| compound | case | theory | shortest distance from the molecule's Cl to the surface's W [Å] | shortest distance from the molecule's Hf to the surface's W [Å] | height of the precursor's Hf above the undisturbed layer's top heavy atom [Å] | net Bader charge of the adsorbed molecule [e] |
|---|---|---|---|---|---|---|
| bare W(110) surface | HfCl4 adsorbed on a full inhibitor layer of benzaldehyde (bound by benzaldehyde → C7H5O* + ½ H2; 2.0 per nm²), less one molecule per cell,, in-plane cell area 1.48 nm² | r²SCAN+rVV10 | 2.55 | 2.70 | 0.1 | -0.76 |